{"formula": "FeRhAl2 intermetallic", "sg": "I4/mmm", "case": "(301) facet", "xc": "DFT-r2SCAN", "surface energy γ [J/m²]": 2.16}